First-principles data

Calculations on fluorine adatom on a free-standing trigonal-prismatic (2H) MoS$_2$ monolayer with r2SCAN+rVV10 (remark: not checked against measurements) yield a binding energy of the free neutral atom to the sheet (positive if bound) of 1.39 eV.